Computed values

Task: estimate the r²SCAN result for TaPd4Au4 [I4/mmm].
Answer: number of electrons in occupied 5d states per Ta atom 3.7, centroid of the occupied Ta 5d PDOS (EF = 0) -3.94 eV, number of electrons in occupied 4d states per Pd atom 9.3, centroid of the occupied Pd 4d PDOS (EF = 0) -3.33 eV, number of electrons in occupied 5d states per Au atom 9.7 and centroid of the occupied Au 5d PDOS (EF = 0) -4.84 eV

Task: estimate the r²SCAN result for Ti6Ga2Al [P-62m].
Answer: number of electrons in occupied 3d states per Ti atom 2.9, centroid of the occupied Ti 3d PDOS (EF = 0) -1.22 eV, number of electrons in occupied 4s states per Ga atom 1.2, centroid of the occupied Ga 4s PDOS (EF = 0) -6.62 eV, number of electrons in occupied 4p states per Ga atom 2.6 and centroid of the occupied Ga 4p PDOS (EF = 0) -2.32 eV

Task: estimate the r2SCAN+rVV10 result for ZnSn2As3 [Cc].
Answer: number of electrons in occupied 3d states per Zn atom 10, centroid of the occupied Zn 3d PDOS (EF = 0) -7.96 eV, number of electrons in occupied 5s states per Sn atom 1.4, centroid of the occupied Sn 5s PDOS (EF = 0) -8.41 eV, number of electrons in occupied 5p states per Sn atom 2.2 and number of electrons in occupied 4s states per As atom 1.7

Q: What does r²SCAN give for Ag5Al4 [I4/mmm]?
A: The number of electrons in occupied 4d states per Ag atom is 9.8, the centroid of the occupied Ag 4d PDOS (EF = 0) is -5.82 eV, the number of electrons in occupied 3p states per Al atom is 2.5 and the centroid of the occupied Al 3p PDOS (EF = 0) is -4.15 eV.